gaseous Fe(CO)3(NCMe)⁻, doublet, anion of: (acetonitrile)tricarbonyliron | ωB97X-D3(BJ) | maximum C-Fe-N angle 117 °